Calculated properties

Calculations on an oxygen–aluminum divacancy (VO–VAl) in theta-aluminum(III) oxide (charge +1, spin 1, on the Al site with 4 O at a mean 1.77 Å and the O site with 3 Al at a mean 1.83 Å, about C1 symmetry, nucleus: Al with 4 O at 1.76 to 1.79 Å, 6.04 Å from the atom with the most spin) with PBEsol on HSE06 geometries yield a ²⁷Al nuclear quadrupole coupling constant (NQCC) of -6.33 MHz and a ∫(ρ↑ − ρ↓) dV over the atom's Voronoi cell of -0.001 electrons.